Simulation summary

crystal  space group  system  functional  remark  result
monoclinic HfO2  #14  +4.5% shear, axes [100] and [010]  PET-OMat-S (machine-learned potential)  -  energy relative to the unstrained cell 9.544 meV/atom; shear stress 5.805 GPa
orthorhombic CdHg4Se3Te2  #44  biaxially strained by -0.8% in the (001) plane  Stillinger-Weber (force field)  -  energy relative to the unstrained cell 0.686 meV/atom; mean in-plane stress, positive in tension -0.457 GPa
B3 BeS  -  biaxially strained by +2% in the (110) plane  DFT-PBEsol  -  energy relative to the unstrained cell 7.126 meV/atom; mean in-plane stress, positive in tension 4.194 GPa
trigonal CdMgS2  #156  uniaxial strain ∥ [1-100]: -3%  DFT (r2SCAN)  -  energy relative to the unstrained cell 3.584 meV/atom; uniaxial stress, positive in tension -1.486 GPa
CaO  -  biaxially strained by +2% in the (110) plane  BLYP+D3  -  energy relative to the unstrained cell 8.230 meV/atom; mean in-plane stress, positive in tension 4.640 GPa
cubic CuNiTe  #216  biaxially strained by -1% in the (001) plane  PET-OMat-S (machine-learned potential)  -  energy relative to the unstrained cell 0.700 meV/atom; mean in-plane stress, positive in tension -0.630 GPa
GeSb2Se2Te2  R-3m  +2% biaxial strain in the (10-10) plane  PET-OMat-S (machine-learned potential)  -  energy relative to the unstrained cell 4.760 meV/atom; mean in-plane stress, positive in tension 1.295 GPa
rhombohedral Cd2Fe3Si  #166  biaxially strained by +2.4% in the (0001) plane  HSE12s  doubtful  energy relative to the unstrained cell 10.90 meV/atom